compound  system  theory  remark  result
amorphous SiO2 with 4.1 OH per nm²  reaction O-H* + HfCl4 → O-HfCl3* + HCl at a full inhibitor layer of pivalic acid (bound by tBuCOOH + OH* → C5H9O2* + H2O; 2.8 per nm²), 1.45 nm² cell, gas at 10 Pa  transition-state theory on HSE06-D3(BJ)//r²SCAN+rVV10  not checked against measurements; one patch of a glass that a learned potential made; the slab has a lower form; with estimated vibrations  log10 of the net turnover frequency in s⁻¹ at 150 °C, neglecting competing reactions 4.1; log10 of the net turnover frequency in s⁻¹ at 250 °C, neglecting competing reactions 3.9; log10 of the net turnover frequency in s⁻¹ at 350 °C, neglecting competing reactions 3.4
clean tungsten (110) surface  reaction MoF6 → MoF5* + F* at a full inhibitor layer of trimethoxy(propyl)silane (bound by Si(nPr)(OMe)3 → SiC5H13O2* + CH2O* + ½ H2; 2.0 per nm²), less one molecule per cell,, cell footprint 1.48 nm², gas pressure set to 10 Pa  transition-state theory on r²SCAN+rVV10  not checked against measurements; from a constrained structure, not a true saddle; other bonds change too; the reference layer relaxed to a lower form; with estimated vibrations  log10 of the net turnover frequency in s⁻¹ at 250 °C, neglecting competing reactions 4.2; log10 of the net turnover frequency in s⁻¹ at 400 °C, neglecting competing reactions 4.1; log10 of the net turnover frequency in s⁻¹ at 550 °C, neglecting competing reactions 4.0
β-Si3N4(0001) with 6.0 OH and 6.0 NH per nm²  reaction O-H* + Ru(EtCp)2 → O-Ru(EtCp)* + EtCpH (Ru(EtCp)2 = bis(ethylcyclopentadienyl)ruthenium) at a full inhibitor layer of (dimethylamino)trimethylsilane (bound by SiMe3(NMe2) + H* → SiC3H9* + C2H7N; 2.0 per nm²), 1.50 nm² cell, gas at 10 Pa  transition-state theory on ωB97M-V//r²SCAN+rVV10  not checked against measurements; an unconfirmed saddle; the slab has a lower form; with estimated vibrations  log10 of the net turnover frequency in s⁻¹ at 150 °C, neglecting competing reactions -36.1; log10 of the net turnover frequency in s⁻¹ at 250 °C, neglecting competing reactions -29.5; log10 of the net turnover frequency in s⁻¹ at 350 °C, neglecting competing reactions -24.9
clean a-Al₂O₃ surface  reaction Hf(MeCp)2Me(OMe) → Hf(MeCp)2(OMe)* + Me* (Hf(MeCp)2Me(OMe) = methoxo(methyl)bis(methylcyclopentadienyl)hafnium), cell footprint 1.11 nm², gas pressure set to 10 Pa  transition-state theory on ωB97M-V//r²SCAN+rVV10  r2SCAN+rVV10 missed its lab check on sticking probabilities; no saddle was found; one patch of a glass that a learned potential made; the adsorbed molecule has a nearly broken bond; the product can fall back, so it assumes a further step that takes 1 s  log10 of the net turnover frequency in s⁻¹ at 150 °C, neglecting competing reactions 4.1; log10 of the net turnover frequency in s⁻¹ at 250 °C, neglecting competing reactions 4.1; log10 of the net turnover frequency in s⁻¹ at 350 °C, neglecting competing reactions 4.0; log10 of the net turnover frequency in s⁻¹ at 450 °C, neglecting competing reactions 3.6
bare Ru(0001)  reaction [C2H3O2]* + Ta(NMe2)5 → NMe2* + [C2H3O2]Ta(NMe2)4* (Ta(NMe2)5 = pentakis(dimethylamido)tantalum) at a full inhibitor layer of acetic acid (bound by AcOH → C2H3O2* + ½ H2; 7.6 per nm²), less one molecule per cell,, 1.57 nm² cell, gas at 10 Pa  transition-state theory on optB88-vdW//r²SCAN+rVV10  not checked against measurements; from a constrained structure, not a true saddle; the final products' energy is unknown; with estimated vibrations  log10 of the net turnover frequency in s⁻¹ at 150 °C, neglecting competing reactions -40.5; log10 of the net turnover frequency in s⁻¹ at 250 °C, neglecting competing reactions -34.1; log10 of the net turnover frequency in s⁻¹ at 350 °C, neglecting competing reactions -29.7
amorphous HfO₂ with 6.7 OH/nm²  reaction [C4H9S]* + Ru(tmm)(CO)3 → [C4H9S]Ru(tmm)(CO)2* + CO (Ru(tmm)(CO)3 = tricarbonyl(trimethylenemethane)ruthenium) at a full inhibitor layer of butanethiol (bound by BuSH + OH* → C4H9S* + H2O; 3.3 per nm²), cell footprint 1.19 nm², gas pressure set to 10 Pa  transition-state theory on r²SCAN+rVV10  not checked against measurements; an unconfirmed saddle; one patch of a glass that a learned potential made; with estimated vibrations  log10 of the net turnover frequency in s⁻¹ at 150 °C, neglecting competing reactions -12.5; log10 of the net turnover frequency in s⁻¹ at 250 °C, neglecting competing reactions -10.1; log10 of the net turnover frequency in s⁻¹ at 350 °C, neglecting competing reactions -8.5